PBE+SOC predicts that epsilon-TaN in P-62m has an average DOS within approximately ±0.2 eV of the Fermi level of 0.103 states/eV per atom.
LDA predicts that HfTi3NbN5 in R3m (+0.5% biaxial strain in the (0001) plane) has an average DOS within approximately ±0.2 eV of the Fermi level of 0.410 states/eV per atom.
LDA gives SbAs in R3m (+4.5% shear strain between [11-20] and [0001]) an average DOS within approximately ±0.2 eV of the Fermi level of 0.084 states/eV per atom, a strain energy Es of 7.586 meV per atom and a shear stress of 2.083 GPa.
PW91 predicts that RuCoSi2 in P4/mmm (at 12 GPa) has an average DOS within approximately ±0.2 eV of the Fermi level of 0.456 states/eV per atom.
optB88-vdW predicts that Ni3Sn2Sb2 in C2/m (+2% biaxial strain in the (100) plane) has an average DOS within approximately ±0.2 eV of the Fermi level of 0.503 states/eV per atom, a strain energy Es of 5.857 meV per atom and an average in-plane normal stress (+ tensile, − compressive) of 2.378 GPa.
LDA gives B1 ZrN an average DOS within approximately ±0.2 eV of the Fermi level of 0.324 states/eV per atom.
LDA predicts that fcc Ru has an average DOS within approximately ±0.2 eV of the Fermi level of 1.024 states/eV per atom and a mean Fermi velocity ⟨vF⟩ of 7.105 10⁵ m/s.
LDA predicts that PtMoS2Te2 in P3m1 has an average DOS within approximately ±0.2 eV of the Fermi level of 0.464 states/eV per atom.
PBE+D3(BJ) predicts that WTaS3Te in P3m1 has an average DOS within approximately ±0.2 eV of the Fermi level of 0.543 states/eV per atom.
PBEsol predicts that C15 RbBi2 (remark: doubtful: the k-mesh, or the interpolation on it, may be too coarse) has an average DOS within approximately ±0.2 eV of the Fermi level of 0.680 states/eV per atom.
rev-vdW-DF2 predicts that FeNbS4 in P-6m2 (+1.5% biaxial strain in the (0001) plane) has an average DOS within approximately ±0.2 eV of the Fermi level of 0.721 states/eV per atom, a near-EF spin polarization of -17.17 %, a maximum atom-resolved spin moment of 1.519 μ_B, a strain energy Es of 4.543 meV per atom and an average in-plane normal stress (+ tensile, − compressive) of 2.789 GPa.
LDA (VWN) predicts that PdAuAgIn in F-43m (+0.75% biaxial strain in the (111) plane) has an average DOS within approximately ±0.2 eV of the Fermi level of 0.318 states/eV per atom and a mean Fermi velocity ⟨vF⟩ of 11.63 10⁵ m/s.
PBE gives WCoSi2 in P4/mmm an average DOS within approximately ±0.2 eV of the Fermi level of 0.745 states/eV per atom.
RPBE gives HfTaC2 in R-3m an average DOS within approximately ±0.2 eV of the Fermi level of 0.276 states/eV per atom and a mean Fermi velocity ⟨vF⟩ of 7.529 10⁵ m/s.
LDA gives TiMoIr3Co3 in P-4m2 an average DOS within approximately ±0.2 eV of the Fermi level of 0.719 states/eV per atom.
PBEsol predicts that Mn6SiSnC2 in P4/mmm (+2.4% biaxial strain in the (001) plane, other dimensions held) has an average DOS within approximately ±0.2 eV of the Fermi level of 0.751 states/eV per atom, a near-EF spin polarization of -36.44 %, a maximum atom-resolved spin moment of 1.078 μ_B and an average in-plane normal stress (+ tensile, − compressive) of 12.90 GPa.
PBE gives NbWS4 in P-6m2 (+2% uniaxial strain along [11-20]) an average DOS within approximately ±0.2 eV of the Fermi level of 0.423 states/eV per atom.
r2SCAN gives Co2Ni2SiGe in P-6m2 an average DOS within approximately ±0.2 eV of the Fermi level of 0.683 states/eV per atom.
r2SCAN predicts that HgSb3 in I4/mmm (on the lattice of HgBi3) (remark: doubtful) has an average DOS within approximately ±0.2 eV of the Fermi level of 0.526 states/eV per atom.
WC predicts that InGaAsBi in Pmm2 (remark: doubtful) has an average DOS within approximately ±0.2 eV of the Fermi level of 0.073 states/eV per atom.
r2SCAN predicts that Li2AuSn in F-43m (+1.2% biaxial strain in the (111) plane) has an average DOS within approximately ±0.2 eV of the Fermi level of 0.249 states/eV per atom, a mean Fermi velocity ⟨vF⟩ of 10.67 10⁵ m/s, a strain energy Es of 2.142 meV per atom and an average in-plane normal stress (+ tensile, − compressive) of 1.931 GPa.
PBE predicts that Mg2SnCdSe4 in P4/mmm has an average DOS within approximately ±0.2 eV of the Fermi level of 0.101 states/eV per atom.
r2SCAN predicts that SnPt2Se6 in P-3m1 has an average DOS within approximately ±0.2 eV of the Fermi level of 0.132 states/eV per atom.
SCAN gives ordered SnS1.5Se0.5 in Pm (on the lattice of W2S3Se) an average DOS within approximately ±0.2 eV of the Fermi level of 0.307 states/eV per atom.